Calculated properties

crystal  symmetry  theory  avg. Bader charge (Sr) [e]  avg. Bader charge (Mg) [e]  avg. Bader charge (Pd) [e]
Pd₇Mg₁₂Sr₂  No. 174  DFT-r2SCAN  1.35  1.44  -2.86